Calculated properties

## Ba2 In1 Zn1 (110) surface (Fm3̄m, No. 225), slab thickness = 14.5 Å
r²SCAN results
density of states within about 0.2 eV of the Fermi level: 0.879 states/eV per atom

## silica (P1, No. 1), S atom occupying an O lattice site (site 8 of 8), 1/40 substitution
DD-r²SCANH results
calculated widest gap near the Fermi level: 9.208 eV
calculated gap between filled and empty levels: 9.208 eV
expt.: undoped SiO2 (α-quartz, P3121): band gap = 8.9 eV